First-principles data

We ran HSE06 (partly with r²SCAN force constants) + T-matrix on substitutional tungsten on the carbon site in 4H-SiC (4H, C h-site, q = 0, off-site relaxed W, akin to an interstitial plus adjacent vacancy) (remark: not checked against measurements; from a small supercell, whose images affect the defect strongly) and found that its phonon frequency at the scattering resonance is 3.9 THz. We ran HSE06 (partly with r²SCAN force constants) + T-matrix on the zinc interstitial in C (space group Fd-3m) (q = -1, 1 unpaired spin) (remark: not checked against measurements; leaves out scattering by the defect's spin or reorientation; from a small supercell, whose images affect the defect strongly) and found that its phonon frequency at the scattering resonance is 7.1 THz. We ran PBEsol (partly with r²SCAN force constants) + T-matrix on substitutional zinc in Si (in the q = -2 charge state) (remark: not checked against measurements) and found that its phonon frequency at the scattering resonance is 2.6 THz. When Cl on N's site in wurtzite AlN (space group P63mc) (neutral, Cl relaxed off the site) is calculated with PBEsol (partly with r²SCAN force constants) + T-matrix (remark: not checked against measurements; the change in the bonds probably reaches beyond the atoms calculated), the phonon frequency at the scattering resonance is 3.0 THz. When substitutional ruthenium on the gallium site in GaN (in the q = +1 charge state) is calculated with r²SCAN + T-matrix (remark: not checked against measurements; the defect's scattering is probably a little low; a weak resonance can come from the cell's size), the phonon frequency at the scattering resonance is 3.3 THz. When substitutional phosphorus on the boron site in BN (space group F-43m) (q = +1, 1 unpaired spin) is calculated with PBEsol (partly with r²SCAN force constants) + T-matrix (remark: not checked against measurements; the defect's scattering is probably a little low; a weak resonance can come from the cell's size; leaves out scattering by the defect's spin or reorientation), the phonon frequency at the scattering resonance is 11 THz.